{"formula": "NbV3W2", "sg": "Cmmm", "xc": "r2SCAN", "spectral position of the reflectivity minimum [nm]": 400, "reflectivity at the dip wavelength [%]": 54}
{"formula": "ZrNiSiP", "sg": "P4/nmm", "xc": "r2SCAN", "spectral position of the reflectivity minimum [nm]": 520, "reflectivity at the dip wavelength [%]": 44}
{"formula": "BaPtAgSb2", "sg": "P4/nmm", "xc": "r2SCAN+rVV10", "spectral position of the reflectivity minimum [nm]": 590, "reflectivity at the dip wavelength [%]": 32}
{"formula": "Ba3Cu4P4", "sg": "P-3m1", "xc": "r2SCAN", "spectral position of the reflectivity minimum [nm]": 530, "reflectivity at the dip wavelength [%]": 27}